hexagonal V2GaC in P63/mmc by r²SCAN -> T$_{c}$ (μ* = 0.10) 0.27 K, T$_{c}$ (μ* = 0.16) 0.00 K
hcp Hf in P63/mmc by PBEsol + spin-orbit coupling -> T$_{c}$ (μ* = 0.10) 0.62 K, T$_{c}$ (μ* = 0.16) 0.10 K
tetragonal Ag$_{2}$Ge$_{2}$Sr in I4/mmm by r²SCAN -> T$_{c}$ (μ* = 0.10) 0.18 K, T$_{c}$ (μ* = 0.16) 0.00 K
hexagonal As$_{12}$Ni$_{16}$Y$_{5}$Zr$_{3}$ in P-62m by GGA-PBEsol -> T$_{c}$ (μ* = 0.10) 0.57 K, T$_{c}$ (μ* = 0.16) 0.00 K
HfVSi in P4/nmm by PBEsol + spin-orbit coupling -> T$_{c}$ (μ* = 0.10) 0.00 K, T$_{c}$ (μ* = 0.16) 0.00 K
orthorhombic Ag$_{2}$LaPd in Cmcm by r²SCAN -> T$_{c}$ (μ* = 0.10) 0.00 K, T$_{c}$ (μ* = 0.16) 0.00 K
hexagonal strontium digallide in P6/mmm by r²SCAN -> T$_{c}$ (μ* = 0.10) 0.26 K, T$_{c}$ (μ* = 0.16) 0.00 K
tetragonal ordered IrGa$_{0.5}$Al$_{0.5}$ in P4/mmm by PBEsol + spin-orbit coupling -> T$_{c}$ (μ* = 0.10) 0.00 K, T$_{c}$ (μ* = 0.16) 0.00 K
Ir2ZnAl in P4/mmm by PBEsol + spin-orbit coupling -> T$_{c}$ (μ* = 0.10) 0.00 K, T$_{c}$ (μ* = 0.16) 0.00 K
CsCl-type LaTl in Pm-3m by r²SCAN -> T$_{c}$ (μ* = 0.10) 0.23 K, T$_{c}$ (μ* = 0.16) 0.00 K
hexagonal Laves phase CaMg$_{2}$ by r²SCAN -> T$_{c}$ (μ* = 0.10) 0.00 K, T$_{c}$ (μ* = 0.16) 0.00 K
orthorhombic LaMg$_{2}$Pd in Cmcm by r²SCAN -> T$_{c}$ (μ* = 0.10) 0.45 K, T$_{c}$ (μ* = 0.16) 0.00 K